First-principles data

InGaZnO4 quenched into the amorphous state at 3 K ps⁻¹, O atom (bonded to 3 Ga; 2.80 Å from the defect) at an O vacancy (charge +2; the missing O was bonded to 1 In and 2 Ga; nearest metals Ga at 2.2 Å, In at 2.5 Å, Ga at 2.7 Å, Ga at 3.2 Å and In at 3.7 Å) | DFT-r2SCAN (remark: such values missed their lab check; a learned potential made the glass; includes a lasting rearrangement of the glass) | ¹⁷O quadrupolar coupling constant C_Q: 4.16 MHz | EFG asymmetry parameter η: 0.39